Simulation summary

* CaZnSn (P63mc), r2SCAN structure: r2SCAN + spin-orbit coupling + Boltzmann transport with a constant mean free path (remark: the same calculation in r2SCAN missed its lab check; the mean Hall coefficient's sign depends on the scattering that is assumed) initial slope dρ_H/dB of the ordinary Hall resistivity for B ∥ a at 295 K (negative if electron-like) -6.39 ×10⁻¹⁰ m³/C, normal Hall coefficient at 295 K in a weak magnetic field parallel to c (negative for n-type conduction) -24.4 ×10⁻¹⁰ m³/C, orientationally averaged weak-field ordinary Hall coefficient at 295 K -12.4 ×10⁻¹⁰ m³/C
* tetragonal LiPdH (P4/mmm), r2SCAN-relaxed structure: HSE06 + Boltzmann transport with a constant relaxation time (remark: the same calculation in r2SCAN missed its lab check on Hall coefficients for a constant mean free path; a component's sign depends on the scattering that is assumed) initial slope dρ_H/dB of the ordinary Hall resistivity for B ∥ a at 295 K (negative if electron-like) -1.62 ×10⁻¹⁰ m³/C, normal Hall coefficient at 295 K in a weak magnetic field parallel to c (negative for n-type conduction) 3.35 ×10⁻¹⁰ m³/C, orientationally averaged weak-field ordinary Hall coefficient at 295 K 0.041 ×10⁻¹⁰ m³/C
* tetragonal Nb<sub>2</sub>OsB<sub>2</sub> (P4/mnc), r2SCAN-relaxed structure: r2SCAN + spin-orbit coupling + Boltzmann transport with a constant mean free path (remark: the same calculation in r2SCAN missed its lab check) initial slope dρ_H/dB of the ordinary Hall resistivity for B ∥ a at 295 K (negative if electron-like) 6.40 ×10⁻¹⁰ m³/C, normal Hall coefficient at 295 K in a weak magnetic field parallel to c (negative for n-type conduction) -9.49 ×10⁻¹⁰ m³/C, orientationally averaged weak-field ordinary Hall coefficient at 295 K 1.10 ×10⁻¹⁰ m³/C
* hexagonal CaPdPb (P-62m), r2SCAN-relaxed structure: HSE06 + Boltzmann transport with a constant relaxation time (remark: the same calculation in r2SCAN missed its lab check on Hall coefficients for a constant mean free path) initial slope dρ_H/dB of the ordinary Hall resistivity for B ∥ a at 295 K (negative if electron-like) 3.69 ×10⁻¹⁰ m³/C, normal Hall coefficient at 295 K in a weak magnetic field parallel to c (negative for n-type conduction) 11.7 ×10⁻¹⁰ m³/C, orientationally averaged weak-field ordinary Hall coefficient at 295 K 6.34 ×10⁻¹⁰ m³/C
* LuPt2Si (Pnma), r2SCAN structure, axes c < b < a: LAK + Boltzmann transport with a constant relaxation time (remark: the same calculation in r2SCAN missed its lab check on Hall coefficients for a constant mean free path) initial slope dρ_H/dB of the ordinary Hall resistivity for B ∥ a at 295 K (negative if electron-like) -3.73 ×10⁻¹⁰ m³/C, ordinary R<sub>H</sub> at 295 K (H ∥ b, low-field limit, negative if electron-like) -3.35 ×10⁻¹⁰ m³/C, normal Hall coefficient at 295 K in a weak magnetic field parallel to c (negative for n-type conduction) -1.36 ×10⁻¹⁰ m³/C, orientationally averaged weak-field ordinary Hall coefficient at 295 K -2.81 ×10⁻¹⁰ m³/C
* tetragonal LaCu<sub>2</sub>Sn<sub>2</sub> (P4/nmm), r2SCAN-relaxed structure: r2SCAN + Boltzmann transport with a constant relaxation time (remark: this method missed its lab check on Hall coefficients for a constant mean free path) initial slope dρ_H/dB of the ordinary Hall resistivity for B ∥ a at 295 K (negative if electron-like) 3.57 ×10⁻¹⁰ m³/C, normal Hall coefficient at 295 K in a weak magnetic field parallel to c (negative for n-type conduction) 2.03 ×10⁻¹⁰ m³/C, orientationally averaged weak-field ordinary Hall coefficient at 295 K 3.06 ×10⁻¹⁰ m³/C
* orthorhombic Hf<sub>3</sub>Cu<sub>4</sub>Si<sub>4</sub> (Immm), crystal structure from r²SCAN, cell edges a, b, c in order of increasing length: HSE06 + Boltzmann transport with a constant mean free path (remark: the same calculation in r2SCAN missed its lab check) initial slope dρ_H/dB of the ordinary Hall resistivity for B ∥ a at 295 K (negative if electron-like) -1.06 ×10⁻¹⁰ m³/C, ordinary R<sub>H</sub> at 295 K (H ∥ b, low-field limit, negative if electron-like) 2.40 ×10⁻¹⁰ m³/C, normal Hall coefficient at 295 K in a weak magnetic field parallel to c (negative for n-type conduction) 6.00 ×10⁻¹⁰ m³/C, orientationally averaged weak-field ordinary Hall coefficient at 295 K 2.44 ×10⁻¹⁰ m³/C
* orthorhombic SrAu<sub>3</sub>In<sub>3</sub> (Pmmn), crystal structure from r²SCAN, cell edges a, b, c in order of increasing length: r2SCAN + spin-orbit coupling + Boltzmann transport with a constant relaxation time (remark: the same calculation in r2SCAN missed its lab check on Hall coefficients for a constant mean free path; a component's sign depends on the scattering that is assumed) initial slope dρ_H/dB of the ordinary Hall resistivity for B ∥ a at 295 K (negative if electron-like) 4.80 ×10⁻¹⁰ m³/C, ordinary R<sub>H</sub> at 295 K (H ∥ b, low-field limit, negative if electron-like) 1.11 ×10⁻¹⁰ m³/C, normal Hall coefficient at 295 K in a weak magnetic field parallel to c (negative for n-type conduction) -0.481 ×10⁻¹⁰ m³/C, orientationally averaged weak-field ordinary Hall coefficient at 295 K 1.81 ×10⁻¹⁰ m³/C
* Sr3Al2Sn2 (Immm), r2SCAN structure, axes a < b < c: LAK + Boltzmann transport with a constant mean free path (remark: the same calculation in r2SCAN missed its lab check; a component's sign depends on the scattering that is assumed; so anisotropic that a polycrystal's value can lie far from the mean) initial slope dρ_H/dB of the ordinary Hall resistivity for B ∥ a at 295 K (negative if electron-like) -4.20 ×10⁻¹⁰ m³/C, ordinary R<sub>H</sub> at 295 K (H ∥ b, low-field limit, negative if electron-like) -0.844 ×10⁻¹⁰ m³/C, normal Hall coefficient at 295 K in a weak magnetic field parallel to c (negative for n-type conduction) 0.673 ×10⁻¹⁰ m³/C, orientationally averaged weak-field ordinary Hall coefficient at 295 K -1.46 ×10⁻¹⁰ m³/C
* tetragonal Pt<sub>5</sub>AgSi (P4/mmm), r2SCAN-relaxed structure: r2SCAN + Boltzmann transport with a constant mean free path (remark: this method missed its lab check; the mean Hall coefficient's sign depends on the scattering that is assumed; may not be converged; the bands' parts of the mean Hall coefficient nearly cancel, so unequal scattering could change even its sign) initial slope dρ_H/dB of the ordinary Hall resistivity for B ∥ a at 295 K (negative if electron-like) 0.622 ×10⁻¹⁰ m³/C, normal Hall coefficient at 295 K in a weak magnetic field parallel to c (negative for n-type conduction) 0.356 ×10⁻¹⁰ m³/C, orientationally averaged weak-field ordinary Hall coefficient at 295 K 0.534 ×10⁻¹⁰ m³/C
* monoclinic Y<sub>2</sub>Al<sub>3</sub>Si<sub>2</sub> (C2/m), r2SCAN-relaxed structure, b < c < a: r2SCAN + spin-orbit coupling + Boltzmann transport with a constant mean free path (remark: the same calculation in r2SCAN missed its lab check) orientationally averaged weak-field ordinary Hall coefficient at 295 K 4.88 ×10⁻¹⁰ m³/C
* tetragonal Nb<sub>5</sub>Ni<sub>4</sub>P<sub>4</sub> (I4/m), r2SCAN-relaxed structure: LAK + Boltzmann transport with a constant relaxation time (remark: the same calculation in r2SCAN missed its lab check on Hall coefficients for a constant mean free path; a component's sign depends on the scattering that is assumed) initial slope dρ_H/dB of the ordinary Hall resistivity for B ∥ a at 295 K (negative if electron-like) 1.30 ×10⁻¹⁰ m³/C, normal Hall coefficient at 295 K in a weak magnetic field parallel to c (negative for n-type conduction) -0.161 ×10⁻¹⁰ m³/C, orientationally averaged weak-field ordinary Hall coefficient at 295 K 0.815 ×10⁻¹⁰ m³/C
* B2 LaMg (Pm-3m), r2SCAN-relaxed structure: r2SCAN + Boltzmann transport with a constant mean free path (remark: this method missed its lab check) initial slope dρ_H/dB of the ordinary Hall resistivity at 295 K (negative if electron-like) -0.903 ×10⁻¹⁰ m³/C
* D0c Pt<sub>3</sub>Al, r2SCAN-relaxed structure: PBEsol + Boltzmann transport with a constant mean free path (remark: the same calculation in r2SCAN missed its lab check; the lattice has imaginary phonons at 295 K in one or more functionals; the mean Hall coefficient's sign depends on the scattering that is assumed) initial slope dρ_H/dB of the ordinary Hall resistivity for B ∥ a at 295 K (negative if electron-like) -0.755 ×10⁻¹⁰ m³/C, normal Hall coefficient at 295 K in a weak magnetic field parallel to c (negative for n-type conduction) 0.664 ×10⁻¹⁰ m³/C, orientationally averaged weak-field ordinary Hall coefficient at 295 K -0.282 ×10⁻¹⁰ m³/C
* CsCl-type LuZn: RPBE + Boltzmann transport with electron-phonon scattering (remark: the same calculation in r2SCAN missed its lab check on Hall coefficients for a constant mean free path) initial slope dρ_H/dB of the ordinary Hall resistivity at 295 K (negative if electron-like) -0.895 ×10⁻¹⁰ m³/C, Hall mobility limited by electron-phonon scattering at T = 295 K 4.5 cm2/V·s
* CsCl-type PdAl, r2SCAN-relaxed structure: HSE06 + Boltzmann transport with a constant mean free path (remark: the same calculation in r2SCAN missed its lab check) initial slope dρ_H/dB of the ordinary Hall resistivity at 295 K (negative if electron-like) 0.655 ×10⁻¹⁰ m³/C
* KNa2 (P63/mmc), r2SCAN structure: HSE06 + Boltzmann transport with a constant mean free path (remark: the same calculation in r2SCAN missed its lab check; a lower, magnetic state may exist) initial slope dρ_H/dB of the ordinary Hall resistivity for B ∥ a at 295 K (negative if electron-like) -4.04 ×10⁻¹⁰ m³/C, normal Hall coefficient at 295 K in a weak magnetic field parallel to c (negative for n-type conduction) -2.25 ×10⁻¹⁰ m³/C, orientationally averaged weak-field ordinary Hall coefficient at 295 K -3.44 ×10⁻¹⁰ m³/C
* BaAu5 (P6/mmm), r2SCAN structure: r2SCAN + spin-orbit coupling + Boltzmann transport with a constant relaxation time (remark: the same calculation in r2SCAN missed its lab check on Hall coefficients for a constant mean free path; a component's sign depends on the scattering that is assumed; so anisotropic that a polycrystal's value can lie far from the mean) initial slope dρ_H/dB of the ordinary Hall resistivity for B ∥ a at 295 K (negative if electron-like) -0.546 ×10⁻¹⁰ m³/C, normal Hall coefficient at 295 K in a weak magnetic field parallel to c (negative for n-type conduction) -3.45 ×10⁻¹⁰ m³/C, orientationally averaged weak-field ordinary Hall coefficient at 295 K -1.51 ×10⁻¹⁰ m³/C
* Lu3Ni8Al (P63/mmc), r2SCAN structure: LAK + Boltzmann transport with a constant relaxation time (remark: the same calculation in r2SCAN missed its lab check on Hall coefficients for a constant mean free path) initial slope dρ_H/dB of the ordinary Hall resistivity for B ∥ a at 295 K (negative if electron-like) -4.42 ×10⁻¹⁰ m³/C, normal Hall coefficient at 295 K in a weak magnetic field parallel to c (negative for n-type conduction) 14.5 ×10⁻¹⁰ m³/C, orientationally averaged weak-field ordinary Hall coefficient at 295 K 1.89 ×10⁻¹⁰ m³/C
* spinel CuRh<sub>2</sub>S<sub>4</sub>, r2SCAN-relaxed structure: LAK + Boltzmann transport with a constant relaxation time (remark: the same calculation in r2SCAN missed its lab check on Hall coefficients for a constant mean free path; the mean Hall coefficient's sign depends on the scattering that is assumed) initial slope dρ_H/dB of the ordinary Hall resistivity at 295 K (negative if electron-like) -1.44 ×10⁻¹⁰ m³/C
* CaPd2As2 (I4/mmm), r2SCAN structure: LAK + Boltzmann transport with a constant mean free path (remark: the same calculation in r2SCAN missed its lab check) initial slope dρ_H/dB of the ordinary Hall resistivity for B ∥ a at 295 K (negative if electron-like) -0.453 ×10⁻¹⁰ m³/C, normal Hall coefficient at 295 K in a weak magnetic field parallel to c (negative for n-type conduction) -0.167 ×10⁻¹⁰ m³/C, orientationally averaged weak-field ordinary Hall coefficient at 295 K -0.357 ×10⁻¹⁰ m³/C
* L12 ZrRh3 (Pm-3m): PBEsol + Boltzmann transport with electron-phonon scattering (remark: the same calculation in r2SCAN missed its lab check on Hall coefficients for a constant mean free path) initial slope dρ_H/dB of the ordinary Hall resistivity at 295 K (negative if electron-like) 2.47 ×10⁻¹⁰ m³/C, Hall mobility limited by electron-phonon scattering at T = 295 K 22 cm2/V·s
* tetragonal PtPb<sub>4</sub> (P4/nbm), r2SCAN-relaxed structure: r2SCAN + spin-orbit coupling + Boltzmann transport with a constant mean free path (remark: the same calculation in r2SCAN missed its lab check; the mean Hall coefficient's sign depends on the scattering that is assumed) initial slope dρ_H/dB of the ordinary Hall resistivity for B ∥ a at 295 K (negative if electron-like) -4.86 ×10⁻¹⁰ m³/C, normal Hall coefficient at 295 K in a weak magnetic field parallel to c (negative for n-type conduction) -3.66 ×10⁻¹⁰ m³/C, orientationally averaged weak-field ordinary Hall coefficient at 295 K -4.46 ×10⁻¹⁰ m³/C
* monoclinic hafnium tritelluride (HfTe<sub>3</sub>) (P2<sub>1</sub>/m), r2SCAN-relaxed structure, b < a < c: HSE06 + Boltzmann transport with a constant mean free path (remark: the same calculation in r2SCAN missed its lab check; without dispersion, so weakly bound layers or chains may lie too far apart; so anisotropic that a polycrystal's value can lie far from the mean; numerically unsure, as it hardly conducts in one direction) orientationally averaged weak-field ordinary Hall coefficient at 295 K -29.1 ×10⁻¹⁰ m³/C